VFeSb (P6₃/mmc, No. 194) | OFR2 (remark: doubtful) | net moment 0.50 μB per atom
KMnS₂ (I4̄m2, No. 119) | r²SCAN (remark: not the ground state) | net moment 1.00 μB per atom